Computed values

Tersoff (force field) run on trigonal Si₅C₃(11-20) in P3m1, 6.3 Å thin film finished: surface energy = 1.75 J/m²
HSE run on La2Rh2Pd in P4/mbm, (100) surface, 11.0 Å film (remark: doubtful: it includes the strain energy of another functional's geometry) finished: surface energy = 1.01 J/m²
GGA-PBEsol run on monoclinic TaNb₂Al₉(1 0 0) in C2/m, 8.6 Å thin film finished: surface energy = 2.44 J/m²
PET-OMat-S+D3(BJ) (machine-learned potential) run on CsAlH2 in Cmcm, (100) surface, 14.8 Å film finished: surface energy = 0.39 J/m²